amorphous InGaZnO4 (cooled at 3 K/ps), Zn atom (bonded to 4 O; 2.61 Å from the defect) at interstitial H (charge +1; as a hydroxyl; nearest metals In at 2.6 Å, Zn at 2.6 Å, In at 2.6 Å, Ga at 2.7 Å and Zn at 2.9 Å)
functional: HSE06 on r2SCAN geometries
remark: such values missed their lab check; a learned potential made the glass; includes a lasting rearrangement of the glass
⁶⁷Zn NQCC (C_Q): 16.9 MHz